DFT results

When MgRuO$_{2}$(OH)$_{2}$ (P6$_{3}$/m) is calculated with DFT (r2SCAN), the shear modulus G is 33 GPa and the Young's modulus is 84 GPa.

We ran DFT (r2SCAN) on ScIn7O12 (C2/c) and found that its shear modulus G is 66 GPa and its Young's modulus is 175 GPa.

We ran r2SCAN+rVV10 on Ag$_{2}$Cd$_{7}$S$_{8}$ (I$\bar{4}$m2) and found that its shear modulus G is 13 GPa and its Young's modulus is 36 GPa.

We ran DFT (r2SCAN) on La$_{2}$AlRhO$_{6}$ (R$\bar{3}$) and found that its shear modulus G is 77.1 GPa and its Young's modulus is 205 GPa.